According to LDA, MgScPdZn [Imm2] (remark: doubtful: it includes the strain energy of another functional's geometry) has an energy of mixing from Sc2PdZn and Mg2PdZn in the Fm-3m structure of -40.53 meV/atom.